Calculated properties

1. TaNbW2As8 [Cm], -3% biaxial strain in the (100) plane, other dimensions held: DFT (PBEsol) DOS within ~0.4 eV of EF 0.305 states/eV per atom, energy difference ΔE with respect to the unstrained lattice 39.10 meV/atom, average in-plane stress (σxx + σyy)/2 (tensile > 0) -12.96 GPa
2. Pt3CoNi8 [Pmmm]: DFT (r2SCAN) DOS within ~0.4 eV of EF 1.064 states/eV per atom, spin polarisation in the vicinity of the Fermi level -70.16 %, largest local spin magnetic moment μ_spin 2.045 μ_B